Compound & Symmetry & Case & Functional & Work function [eV] \\
\hline
NbPtCu & - & (11-20) slab, thickness ≈ 9 Å & v2-sregTM & 4.78 \\
MnCoGa & I4mm, #107 & (110) facet, 8.3 Å slab & GGA-PBEsol & 4.90 \\